DFT results

r²SCAN+rVV10 predicts that antiperovskite Mg3SbN has a formation energy per atom of -0.8 eV atom⁻¹.

r²SCAN+U gives LaVO3 in Pnma a formation energy per atom of -3.3 eV atom⁻¹.

r2SCAN predicts that BaAg2SiS4 in I-42m has a formation energy per atom of -1.1 eV atom⁻¹.

r²SCAN+rVV10 predicts that strontium nitride iodide (Sr2NI) in R-3m has a formation energy per atom of -1.4 eV atom⁻¹.

r2SCAN gives Ag2SbF6 in F-43m (spin-restricted) a formation energy per atom of -1.9 eV atom⁻¹.

r2SCAN predicts that NaCl3 in Pm-3n has a formation energy per atom of -0.8 eV atom⁻¹.

r2SCAN predicts that Ta5Si4 in P6/mmm has a formation energy per atom of -0.4 eV atom⁻¹.

r²SCAN0 gives RaBa2Cl6 in P-62m a formation energy per atom of -3.0 eV atom⁻¹.

r2SCAN predicts that CsPtSn in P-43m has a formation energy per atom of -0.2 eV atom⁻¹.

r2SCAN gives MnCo3Ge2 in P-3m1 a formation energy per atom of -0.2 eV atom⁻¹.

r2SCAN gives Mn2ZrW2I14 in P1 a formation energy per atom of -0.6 eV atom⁻¹.

r2SCAN predicts that Sr2CuCoO4 in Pmmm has a formation energy per atom of -2.0 eV atom⁻¹.

HSE06+D3 predicts that strontium hydride bromide (SrHBr) in P4/nmm has a formation energy per atom of -1.6 eV atom⁻¹.

r2SCAN predicts that Co2PdInSe4 in P-42m has a formation energy per atom of -0.3 eV atom⁻¹.

r2SCAN predicts that NiPdTe in P4/nmm has a formation energy per atom of -0.2 eV atom⁻¹.

r²SCANh predicts that BaPb2TeO6 in Cm has a formation energy per atom of -1.6 eV atom⁻¹.

r2SCAN predicts that Fe4BeB in I422 has a formation energy per atom of -0.2 eV atom⁻¹.

r²SCAN+rVV10 gives Mn5P2Se2 in P-3m1 a formation energy per atom of -0.7 eV atom⁻¹.

r2SCAN predicts that K2FeIO6 in P-3m1 has a formation energy per atom of -1.1 eV atom⁻¹.

r2SCAN predicts that Li5GeAs3 in Imm2 has a formation energy per atom of -0.6 eV atom⁻¹.

r2SCAN gives ScZrAs in I4/mmm a formation energy per atom of -1.1 eV atom⁻¹.

r2SCAN predicts that LaTh2FeSb6 in C2 has a formation energy per atom of -0.8 eV atom⁻¹.

r2SCAN predicts that Ni2FeS4 in Fd-3m has a formation energy per atom of -0.5 eV atom⁻¹.

r2SCAN predicts that V4C2N in C2/c (spin-restricted) has a formation energy per atom of -0.8 eV atom⁻¹.